We ran r2SCAN on tetragonal CaMnSi (space group I4/mmm, No. 139) and found that its ΔH_f is -0.4 eV per atom.

When tetragonal EuMn2Si2 (space group I4/mmm, No. 139) is calculated with r2SCAN, the ΔH_f is -0.5 eV per atom.

We ran r2SCAN+U on cubic Ba2YCrO6 (space group Fm-3m, No. 225) and found that its ΔH_f is -2.9 eV per atom.

When tetragonal Sr2FeTaO6 (space group I4/m, No. 87) is calculated with r2SCAN+U, the ΔH_f is -3.0 eV per atom.

When orthorhombic CePtAl (space group Pnma, No. 62) is calculated with r2SCAN, the ΔH_f is -1.1 eV per atom.

We ran r2SCAN+rVV10 on rhombohedral KPbCl5 (space group R32, No. 155) and found that its ΔH_f is -1.3 eV per atom.

We ran r2SCAN on monoclinic CsCoS2 (space group C2/c, No. 15) and found that its ΔH_f is -0.9 eV per atom.

When M'-type GdTaO4 is calculated with r2SCAN+rVV10, the ΔH_f is -3.6 eV per atom.